PBEsol ΔSCF on r2SCAN+rVV10 geometries gives a Hf atom (in C12H14Hf; bonded to 10 C, and to 2 O of the surface) of the adsorbed product of the step O-H* + O-Hf(MeCp)2(OMe)* → (O)2Hf(MeCp)2* + MeOH (earlier: Hf(MeCp)2Me(OMe) binds at O-H and loses Me as CH4) on (-111)-oriented monoclinic HfO2 after surface hydroxylation (2.3 × 10¹⁴ terminal and 2.3 × 10¹⁴ bridging OH groups/cm²) (θ = 0.76 nm⁻²) (remark: its lab check passed, but had no case like this; the product may have lower forms; less sure for a transition metal in a compound) a ΔBE(Hf 4f7/2) vs. the substrate peak of 0.00 eV.

r2SCAN ΔSCF on r2SCAN+rVV10 geometries gives a Hf atom (bonded to 4 Br, and to 2 O of the surface) of intact adsorbed HfBr4 on hydroxylated α-cristobalite SiO2(101) (single silanols, 4.9 OH/nm²) (θ = 0.61 nm⁻²) (remark: not checked against measurements; less sure for a transition metal in a compound) a Hf 4f7/2 XPS peak shift in binding energy, referenced to Hf with 4 bonded Br neighbours in HfBr4 vapour of -0.76 eV, an initial-state component of the Hf 4f7/2 binding energy shift with respect to Hf coordinated by 4 Br atoms in gaseous HfBr4 of -0.13 eV and a Hf 4f7/2 final-state shift (screening part only) vs. Hf bonded to 4 Br in HfBr4(g) of -0.63 eV.